Computed values

[ωB97M-V/SMD//B3LYP-D4] the aqueous oxidation of the Si-H bond of Si(OSiH3)(SiH3)2-H (a cluster model of silicon's native oxide) by H2SO5, 3 further explicit waters, etchant at 1 mol/L, its parts already together, one-step oxidation (remark: this method missed its lab check; the change with temperature is unreliable): largest free energy barrier at 80 °C measured from the reactants or any preceding minimum = 143.6 kJ/mol, log10 k (Eyring, per bond, k in s⁻¹, 80 °C, 1 M preassociated etchant) = -8.4, largest free energy barrier at 130 °C measured from the reactants or any preceding minimum = 152.3 kJ/mol, log10 k (Eyring, per bond, k in s⁻¹, 130 °C, 1 M preassociated etchant) = -6.8
[ωB97M-V/SMD//B3LYP-D4] aqueous-phase scission of the silicon–oxygen bond in Si(OSiH3)(OH)2-OSiH3 (a molecular model for SiO2) by H3PO4, no further explicit waters, etchant at 1 mol/L, associative path (remark: this method missed its lab check; the change with temperature is unreliable): largest free energy barrier at 80 °C measured from the reactants or any preceding minimum = 90.0 kJ/mol, base-10 logarithm of the per-bond Eyring rate in s⁻¹ at 80 °C and an etchant concentration of 1 mol L⁻¹ = -0.4, largest free energy barrier at 160 °C measured from the reactants or any preceding minimum = 106.6 kJ/mol, base-10 logarithm of the per-bond Eyring rate in s⁻¹ at 160 °C and an etchant concentration of 1 mol L⁻¹ = 0.1
[ωB97M-V/SMD//B3LYP-D4] the aqueous cleavage of the Ge-H bond of Ge(GeH3)3-H (a cluster model of germanium) by water (helped by NH3), 3 further explicit waters, etchant at 1 mol/L, direct path with no adduct (remark: this method missed its lab check; the change with temperature is unreliable; ωB97M-V's barriers for Ge and SiGe are far above those from measured etch rates): largest free energy barrier at 80 °C measured from the reactants or any preceding minimum = 160.6 kJ/mol, base-10 logarithm of the per-bond Eyring rate in s⁻¹ at 80 °C and an etchant concentration of 1 mol L⁻¹ = -10.9
[ωB97M-V/SMD//B3LYP-D4] the aqueous cleavage of the Si-N bond of Si(NH2)2F-NHSiH3 (a cluster model of silicon nitride) by H2PO4⁻, 3 further explicit waters, etchant at 1 mol/L, associative path (remark: this method missed its lab check; the change with temperature is unreliable; probably overstates the barrier, as another protonated group would leave first; rough, as its top isn't a saddle; B3LYP-D4 and ωB97M-V disagree, so the saddle may be misplaced; ωB97M-V's Si-N barriers are far below those from measured etch rates): Gibbs free energy barrier at 80 °C (largest rise from the reactants or any preceding minimum, including off-path minima) = 64.6 kJ/mol, base-10 logarithm of the per-bond Eyring rate in s⁻¹ at 80 °C and an etchant concentration of 1 mol L⁻¹ = 3.3, Gibbs free energy barrier at 160 °C (largest rise from the reactants or any preceding minimum, including off-path minima) = 63.6 kJ/mol, base-10 logarithm of the per-bond Eyring rate in s⁻¹ at 160 °C and an etchant concentration of 1 mol L⁻¹ = 5.3
[ωB97M-V/SMD//B3LYP-D4] attack of H2O2 on the oxidized molybdenum nitride surface model MoO2(OH)-NHMoO2OH in water that cleaves Mo–N and leaves O–O intact, 3 additional explicit H₂O, etchant at 1 mol L⁻¹, path starting with binding of the new group at the metal center (remark: this method missed its lab check; the change with temperature is unreliable; the metal has fewer neighbors than in many solids, so may react far more easily than its film; the metal may hold too few waters; ωB97M-V's barriers on metals are below measured ones; forms with a further bridge, which can be much lower, were left out): largest free energy barrier at 80 °C measured from the reactants or any preceding minimum = 21.4 kJ/mol, base-10 logarithm of the per-bond Eyring rate in s⁻¹ at 80 °C and an etchant concentration of 1 mol L⁻¹ = 9.7
[ωB97M-V/SMD//B3LYP-D4] Si-C bond cleavage in aqueous solution at the corner Si(OH)-CH2 site of the otherwise H-capped Si4(CH2)6 cage (model cluster for SiC) by OH⁻, associative pathway, 3 additional explicit waters, etchant concentration 1 mol/L (remark: this method missed its lab check; the change with temperature is unreliable): largest free energy barrier at 80 °C measured from the reactants or any preceding minimum = 136.0 kJ/mol, base-10 logarithm of the per-bond Eyring rate in s⁻¹ at 80 °C and an etchant concentration of 1 mol L⁻¹ = -7.2
[ωB97M-V/SMD//B3LYP-D4] Ge-O bond breaking by OH⁻(aq) in GeO2 modeled as a Ge(OH)3-OGe(OH)3 cluster, associative pathway, 4 additional explicit waters, etchant concentration 1 mol/L (remark: this method missed its lab check; the change with temperature is unreliable): largest free energy barrier at 80 °C measured from the reactants or any preceding minimum = 36.3 kJ/mol, base-10 logarithm of the per-bond Eyring rate in s⁻¹ at 80 °C and an etchant concentration of 1 mol L⁻¹ = 7.5
[ωB97M-V/SMD//B3LYP-D4] oxidation of the Ge-H bond of GeH2(SiH3)-H (SiGe cluster model) by H2O2(aq) with HF(aq), 3 extra explicit H2O, preassociated etchant at 1 mol/L, concerted oxidation (remark: this method missed its lab check; the change with temperature is unreliable; B3LYP-D4 and ωB97M-V disagree, so the saddle may be misplaced; probably too high, as this functional overestimates saddles with a long O-O bond; ωB97M-V's barriers for Ge and SiGe are far above those from measured etch rates): largest free energy barrier at 80 °C measured from the reactants or any preceding minimum = 161.4 kJ/mol, log10 k (Eyring, per bond, k in s⁻¹, 80 °C, 1 M preassociated etchant) = -11.0
[ωB97M-V/SMD//B3LYP-D4] Si–O bond cleavage in the low-k organosilicate cluster model Si(CH3)2(OH)–OSiH3 by OH⁻ with N(CH3)4⁺ in aqueous solution, extra explicit H2O: 3, etchant: 1 mol/L, preassociated, mechanism: associative (remark: this method missed its lab check; the change with temperature is unreliable): largest free energy barrier at 80 °C measured from the reactants or any preceding minimum = 63.2 kJ/mol, log10 k (Eyring, per bond, k in s⁻¹, 80 °C, 1 M preassociated etchant) = 3.5
[ωB97M-V/SMD//B3LYP-D4] aqueous-phase scission of the gallium–oxygen bond in GaF2(H2O)-OGa(OH)2(H2O) (a molecular model for Ga2O3) by HCl, 3 extra explicit H2O, [preassociated etchant] = 1 M, via initial coordination of the entering group to the metal (remark: this method missed its lab check; the change with temperature is unreliable; the metal has fewer neighbors than in many solids, so may react far more easily than its film; the metal may hold too few waters; ωB97M-V's barriers on metals are below measured ones; forms with a further bridge, which can be much lower, were left out): largest free energy barrier at 80 °C measured from the reactants or any preceding minimum = 36.9 kJ/mol, log10 k (Eyring, per bond, k in s⁻¹, 80 °C, 1 M preassociated etchant) = 7.4
[ωB97M-V/SMD//B3LYP-D4] aqueous-phase scission of the molybdenum–oxygen bond in MoO2(OH)-OMoO2OH (a molecular model for MoO3) by H3PO4, no added explicit water, 1 mol L⁻¹ etchant, pathway initiated by coordination of the incoming group at the metal (remark: this method missed its lab check; the change with temperature is unreliable; the metal has fewer neighbors than in many solids, so may react far more easily than its film; the metal may hold too few waters; ωB97M-V's barriers on metals are below measured ones; forms with a further bridge, which can be much lower, were left out): largest free energy barrier at 80 °C measured from the reactants or any preceding minimum = 39.4 kJ/mol, base-10 logarithm of the per-bond Eyring rate in s⁻¹ at 80 °C and an etchant concentration of 1 mol L⁻¹ = 7.0, largest free energy barrier at 160 °C measured from the reactants or any preceding minimum = 54.9 kJ/mol, base-10 logarithm of the per-bond Eyring rate in s⁻¹ at 160 °C and an etchant concentration of 1 mol L⁻¹ = 6.3
[ωB97M-V/SMD//B3LYP-D4] the aqueous cleavage of the Si-Si bond of SiHF2-SiH3 (a cluster model of silicon) by HF with H3O⁺, 3 further explicit waters, etchant at 1 mol/L, its parts already together, associative path (remark: this method missed its lab check; the change with temperature is unreliable): largest free energy barrier at 80 °C measured from the reactants or any preceding minimum = 119.8 kJ/mol, log10 k (Eyring, per bond, k in s⁻¹, 80 °C, 1 M preassociated etchant) = -4.9
[ωB97M-V/SMD//B3LYP-D4] H3O⁺-assisted hydrolysis of Si(CH3)(OH)2–OSiH3 (a cluster mimicking low-k organosilica) at the Si–O bond in water, associative pathway, 2 additional explicit waters, etchant concentration 1 mol/L (remark: this method missed its lab check; the change with temperature is unreliable; probably too high, as the hydronium must stay beside the bond): largest free energy barrier at 80 °C measured from the reactants or any preceding minimum = 96.7 kJ/mol, base-10 logarithm of the per-bond Eyring rate in s⁻¹ at 80 °C and an etchant concentration of 1 mol L⁻¹ = -1.4, largest free energy barrier at 160 °C measured from the reactants or any preceding minimum = 111.0 kJ/mol, base-10 logarithm of the per-bond Eyring rate in s⁻¹ at 160 °C and an etchant concentration of 1 mol L⁻¹ = -0.4
[ωB97M-V/SMD//B3LYP-D4] aqueous oxidation of the Si-Si bond of SiH(NH2)2-SiH3 (a cluster model of silicon-rich nitride) by peracetic acid, stepwise oxidative pathway, 1 M etchant, 3 added explicit waters (remark: this method missed its lab check; the change with temperature is unreliable): largest free energy barrier at 80 °C measured from the reactants or any preceding minimum = 43.5 kJ/mol, base-10 logarithm of the per-bond Eyring rate in s⁻¹ at 80 °C and an etchant concentration of 1 mol L⁻¹ = 6.4
[ωB97M-V/SMD//B3LYP-D4] cleavage of the Si–O bond by aqueous F⁻ in the SiF3-OSiH3 cluster model of SiO2, +1 explicit H2O, [etchant] = 1 M, associative route (remark: this method missed its lab check; the change with temperature is unreliable; with so few waters the barrier may be far off): Gibbs free energy barrier at 80 °C (largest rise from the reactants or any preceding minimum, including off-path minima) = 76.9 kJ/mol, base-10 logarithm of the per-bond Eyring rate in s⁻¹ at 80 °C and an etchant concentration of 1 mol L⁻¹ = 1.5
[ωB97M-V/SMD//B3LYP-D4] aqueous cleavage of the Sn-O bond of Sn(OH)3-OSn(OH)2CH3 (a cluster model of a tin-oxo resist) by F⁻, 3 additional explicit H₂O, etchant at 1 mol L⁻¹, path starting with binding of the new group at the metal center (remark: this method missed its lab check; the change with temperature is unreliable; the metal has fewer neighbors than in many solids, so may react far more easily than its film; the metal may hold too few waters; ωB97M-V's barriers on metals are below measured ones; forms with a further bridge, which can be much lower, were left out): largest free energy barrier at 80 °C measured from the reactants or any preceding minimum = 41.0 kJ/mol, base-10 logarithm of the per-bond Eyring rate in s⁻¹ at 80 °C and an etchant concentration of 1 mol L⁻¹ = 6.8
[ωB97M-V/SMD//B3LYP-D4] Si-Ge bond breaking by HF2⁻(aq) in SiGe modeled as a SiF3-Ge(SiH3)3 cluster, associative pathway, 3 additional explicit waters, etchant concentration 1 mol/L (remark: this method missed its lab check; the change with temperature is unreliable; the vibrations don't confirm a saddle; ωB97M-V's barriers for Ge and SiGe are far above those from measured etch rates): largest free energy barrier at 80 °C measured from the reactants or any preceding minimum = 29.6 kJ/mol, base-10 logarithm of the per-bond Eyring rate in s⁻¹ at 80 °C and an etchant concentration of 1 mol L⁻¹ = 8.5